DFT results

NiYC in P4₂/mmc, #131 | DFT-r2SCAN | plasma energy ħω_p along a: 4.4 eV | plasma energy along the c axis: 1.1 eV
Y2MgGe2 in P4/mbm | DFT-r2SCAN | ωp: 2.7 eV | RMS Fermi speed: 0.51 ×10⁶ m/s | total density of states at EF (spin up + spin down): 0.24 per eV per atom | electron–phonon coupling constant λ: 0.19 | transport electron-phonon coupling constant: 0.21 | phonon energy at which the cumulative transport electron-phonon coupling reaches half its total: 19 meV
Tm3Ni6Ga2 in Im-3m | DFT-r2SCAN | ωp: 2.2 eV | RMS Fermi speed: 0.23 ×10⁶ m/s | total density of states at EF (spin up + spin down): 0.55 per eV per atom | electron–phonon coupling constant λ: 0.37 | transport electron-phonon coupling constant: 0.34 | phonon energy at which the cumulative transport electron-phonon coupling reaches half its total: 15 meV
RhLa₂Si₃ in P6/mmm, #191 | DFT-r2SCAN | ωp: 2.7 eV | RMS Fermi speed: 0.43 ×10⁶ m/s | total density of states at EF (spin up + spin down): 0.32 per eV per atom | electron–phonon coupling constant λ: 0.30 | transport electron-phonon coupling constant: 0.27 | phonon energy at which the cumulative transport electron-phonon coupling reaches half its total: 16 meV
Zn₃Pt₂Pd in P4/mmm, #123 | DFT-r2SCAN | plasma energy ħω_p along a: 6.5 eV | plasma energy along the c axis: 8.5 eV
Zn₅Pr in P6/mmm, #191 | DFT-r2SCAN | plasma energy ħω_p along a: 4.2 eV | plasma energy along the c axis: 5.0 eV
InCuLa in P6̄2m, #189 | DFT-r2SCAN | ωp: 2.6 eV | RMS Fermi speed: 0.34 ×10⁶ m/s | total density of states at EF (spin up + spin down): 0.52 per eV per atom | electron–phonon coupling constant λ: 0.37 | transport electron-phonon coupling constant: 0.40 | phonon energy at which the cumulative transport electron-phonon coupling reaches half its total: 9.8 meV
Al₂SrBaGe₂ in P3̄m1, #164 | DFT-r2SCAN | ωp: 3.5 eV | RMS Fermi speed: 0.55 ×10⁶ m/s | total density of states at EF (spin up + spin down): 0.42 per eV per atom | electron–phonon coupling constant λ: 1.33 | transport electron-phonon coupling constant: 1.31 | phonon energy at which the cumulative transport electron-phonon coupling reaches half its total: 6.3 meV